Calculated properties

Q: What does r2SCANh give for Mg7Be8InS16 (P2)?
A: The ΔE_f is -1.32 eV/atom.

Q: What does r2SCAN give for K5Pt2Au(HSO3)2(SO3)2Cl4 (P1)?
A: The ΔE_f is -1.45 eV/atom.

Q: What does r2SCAN+rVV10 give for SrSnTe2 (R-3m)?
A: The ΔE_f is -1.10 eV/atom.

Q: What does r2SCAN give for GdCuO2 (R-3m)?
A: The ΔE_f is -2.50 eV/atom.

Q: What does r2SCAN give for Sc3Hf2N (P63/mmc)?
A: The ΔE_f is -0.63 eV/atom.

Task: estimate the r2SCAN result for Mn3Ta7O20 (Cmmm).
Answer: ΔE_f -2.87 eV/atom

Task: estimate the r2SCAN result for BaReAsO7 (P2_1).
Answer: ΔE_f -2.06 eV/atom

Q: What does r2SCAN give for NiMoN2 (P-6m2)?
A: The ΔE_f is -0.15 eV/atom.

Q: What does HSE06 give for YCu2ScTeSe3 (P6_3mc)?
A: The ΔE_f is -1.32 eV/atom.

Q: What does r2SCAN+rVV10 give for Cs2InRhTe2Se2 (P-3m1)?
A: The ΔE_f is -0.88 eV/atom.

Q: What does r2SCAN give for Pd2PtCu4 (R-3m)?
A: The ΔE_f is -0.07 eV/atom.

Task: estimate the r2SCAN result for Nd6Ge2RuS14 (P3).
Answer: ΔE_f -1.74 eV/atom